First-principles data

crystal & space group & theory & real part of the dielectric function at 633 nm & ε″(633 nm) \\
\hline
MnFeAl$_{2}$ & Pmmm & r²SCAN & 7.6 & 18 \\
Nb4GaC3 & P63/mmc & r²SCAN & 13 & 36 \\
ZrTi$_{2}$Nb & P4/mmm & r²SCAN & -2.3 & 17 \\
LaAg$_{5}$Se$_{4}$ & Immm & r²SCAN & 9.6 & 3.2 \\
Ta$_{4}$Nb$_{5}$Rh$_{2}$ & C2/m & r²SCAN & -11 & 31 \\
Hf2Cu2Zn & P4/mbm & r²SCAN & -2.1 & 21 \\
LaYCu2Ga2 & P-3m1 & r²SCAN & -5.0 & 12 \\
TiCu$_{5}$ & Cmmm & r²SCAN & 9.9 & 21 \\
La2NiPdSi4 & Amm2 & r²SCAN & 0.69 & 17 \\
Pd$_{4}$Au$_{3}$Ga & I4/mmm & r²SCAN & -9.0 & 19 \\
ZnTi$_{2}$Se$_{4}$ & Fd-3m & r²SCAN & 10 & 2.7 \\
Cu$_{12}$Au$_{3}$Ga & P4/mmm & r²SCAN & -12 & 7.8 \\
ordered Zr$_{0.5}$Ti$_{0.5}$In$_{0.5}$Al$_{0.5}$ & P4mm & r²SCAN & 1.8 & 17 \\
Ba$_{6}$Bi$_{2}$ON & Fm-3m & r²SCAN+rVV10 & 10 & 2.6 \\
ZrNiZn$_{4}$ & Pmma & r²SCAN & -0.49 & 19 \\
Ca2Ni5C3 & P4/mbm & r²SCAN & -5.4 & 13 \\
CuAgAl & C2/m & r²SCAN & -6.7 & 22 \\
MnCuAu2 & P4/mmm & r²SCAN & -6.9 & 7.9 \\
Zr$_{6}$SnBi$_{2}$ & P-62m & r²SCAN & -9.1 & 19 \\
Sr$_{2}$Ir$_{3}$AgSn$_{4}$ & P-4m2 & r²SCAN & -6.1 & 11 \\
Sc6Ni2Ga & Immm & r²SCAN & -2.7 & 18 \\
Y$_{2}$IrPd$_{3}$In$_{2}$ & P3m1 & r²SCAN & -4.9 & 13 \\
WFeRhIr & I-4m2 & r²SCAN & 13 & 34 \\
Hf$_{2}$PtAu$_{3}$ & P4mm & r²SCAN & 14 & 13 \\
La$_{2}$Cu$_{3}$Ga$_{5}$ & P-4m2 & r²SCAN & -5.5 & 32 \\
Y$_{7}$Al & Fm-3m & r²SCAN & -8.7 & 12 \\
Sr$_{2}$Pd$_{8}$P & Amm2 & r²SCAN & -3.6 & 20 \\
AgAu$_{3}$Zn & P-1 & r²SCAN & -17 & 5.3 \\
NdAgAs$_{2}$ & P4/nmm & r²SCAN & 4.5 & 12 \\
PrNi$_{2}$Ge$_{2}$ & I4/mmm & r²SCAN & 1.9 & 9.4 \\
Mg$_{3}$Pd$_{2}$AuGa$_{3}$ & P-62m & r²SCAN & -21 & 17 \\
Ni$_{4}$In$_{2}$N & I4/mmm & r²SCAN & -1.6 & 14 \\